DFT results

## ordered Sn0.5Ge0.5S (No. 166)
PET-MAD-S 1.6 (machine-learned potential) results
energy of formation: -0.3 eV per atom

## Ni1 Si2 Zr1 (No. 123)
MACE-MPA-0 (machine-learned potential) results
bulk modulus: 162 GPa

## ordered In0.5Ga0.5N (No. 156)
GFN1-xTB (tight binding) results
volume: 15 Å³ per atom

## Pt1 Se4 W1 (No. 156)
rVV10 results
volume: 23 Å³ per atom

## Co3 Mn1 (No. 12)
GGA-PBEsol results
calculated band gap: 0.0 eV

## Co1 Fe1 Ni1 (No. 107)
r²SCAN results
remark: doubtful: it includes the strain energy of another functional's geometry
energy of formation: -0.1 eV per atom

## B1 Ge1 Li1 O4 (No. 82)
LDA results
remark: doubtful: it includes the strain energy of another functional's geometry
energy of formation: -2.4 eV per atom

## ordered W0.25Mo0.75O2 (No. 187), under uniaxial strain of +1% in the [1-100] direction
rev-vdW-DF2 results
volume: 12 Å³ per atom

## Hf2 N4 Ti1 V1 (No. 10), -2.4% equibiaxial strain in (001)
GGA-PBE results
density of states within about 0.4 eV of the Fermi level: 0.369 states/eV per atom
largest spin moment on one atom: 1.081 μB
energy relative to the unstrained cell: 19.46 meV/atom
mean in-plane stress, positive in tension: -12.62 GPa

## Hf1 K1 La1 O6 Ti1 (No. 216), at 9 gigapascals
r²SCAN results
remark: doubtful
hole mass (harmonic mean over directions): 1.272 m_e

## SnSi3O8 (P-4)
GGA-PBE results
calculated smallest direct gap: 3.864 eV

## Ruddlesden-Popper Sr2ZrO4
HSE results
calculated band gap: 4.7 eV

## Al1 B2 N3 (No. 8), at 3 gigapascals
rev-vdW-DF2 results
lattice constant a: 4.630 Å
lattice constant b: 7.922 Å
lattice constant c: 3.154 Å
density: 2.847 g/cm³
mean distance to the nearest neighbour: 1.517 Å
shortest distance from Al to its first shell of neighbours: 1.830 Å

## α-sodium disulfide (No. 189)
HSE results
calculated band gap: 2.0 eV

## Sn2SbNbO6 (Amm2)
rev-vdW-DF2 results
energy of formation: -1.8 eV per atom

## Ge1 Hf3 O8 (No. 47)
GGA-PBE results
volume: 12 Å³ per atom